Computed values

DFT-PBE gives Ag2Mg4La3 in P-62m a magnetic moment of 0.00 μB/atom. DFT-r2SCAN predicts that PtGaAl in Cmm2 has a magnetic moment of 0.00 μB/atom. DFT-r2SCAN predicts that VMg2O4 in Imma has a magnetic moment of 0.00 μB/atom. DFT-r2SCAN predicts that Pt4KSi3 in P4/mmm has a magnetic moment of 0.00 μB/atom.